Calculated properties

r2SCAN predicts that A15 Mo3Si has a ħω_p (intraband, unscreened) of 5.86 eV, a solar absorptance α_s (opaque) of 37 %, a light transmittance τ_v of a 10 nm layer of 13 % and a mean ε2 over 800–2500 nm (interband only, no Drude term) of 39.